V$_3$TaNb$_2$C$_6$ (space group P$\bar{6}$); revTPSS (remark: doubtful: it includes the strain energy of another functional's geometry); ΔE$_{mix}$ vs. P$\bar{6}$ VTaC$_2$ and P$\bar{6}$ VNbC$_2$: 5.999 meV atom⁻¹